Calculated properties

r2SCAN+D3(BJ)-ATM gives Ag2ZnSiO4 (space group I-42m) an electron effective mass of 0.33 electron masses.